First-principles data

Crystal & Symmetry & Theory & Remark & E$_{form}$ [eV/atom] & lab value \\
\hline
MgYAg2 & Fm-3m & PET-OMAD-S (machine-learned potential) & - & -0.33 & - \\
TiW$_{3}$C$_{4}$ & Amm2, no. 38 & r2SCAN meta-GGA & - & -0.21 & - \\
delafossite copper aluminum dioxide & R$\bar{3}$m, no. 166 & DFT (PBEsol) & - & -2.16 & - \\
MgBa$_{2}$As$_{2}$ & Cmc2$_{1}$, no. 36 & PET-MAD-S 1.6 (machine-learned potential) & - & -1.29 & - \\
AgGaTe2 & R3m & HSE06 hybrid DFT & - & -0.29 & AgGaTe2 (I-42d): formation enthalpy -119.6 kJ/mol, or -0.3099 eV/atom (298 K, EMF) \\
Zr2S3Te & P3m1 & DFT-LDA & doubtful: it includes the strain energy of another functional's geometry & -1.45 & - \\
Cu$_{3}$In & P$\bar{6}$m2, no. 187 & DFT-LDA & - & 0.24 & - \\
ordered Sn$_{0.2}$Si$_{0.8}$C & I$\bar{4}$, no. 82 & HSE06 hybrid DFT & doubtful: it includes the strain energy of another functional's geometry & -0.06 & - \\
Na2BiOF5 & I4mm & DFT-LDA & doubtful: it includes the strain energy of another functional's geometry & -2.14 & - \\
ordered In$_{0.5}$Al$_{0.5}$As$_{0.25}$Sb$_{0.75}$ & P$\bar{4}$m2, no. 115 & MS1 & - & -0.20 & - \\
Al$_{2}$NP & P3m1, no. 156 & r2SCAN meta-GGA & - & -0.84 & - \\
PdMoZr$_{2}$ & P4/mmm, no. 123 & DFT (PBEsol) & - & -0.41 & - \\
ordered ZnSe$_{0.25}$Te$_{0.75}$ & P4/mmm, no. 123 & SevenNet-0 (machine-learned potential) & - & -0.25 & - \\
spinel magnesium indium selenide & - & MACE-MPA-0 (machine-learned potential) & - & -0.72 & - \\
titanium orthosilicate (TiSiO$_{4}$) & I$\bar{4}$, no. 82 & HSE06 hybrid DFT & - & -3.09 & - \\
BiInRb$_{2}$Br$_{6}$ & R3, no. 146 & DFT (PBEsol) & - & -1.28 & - \\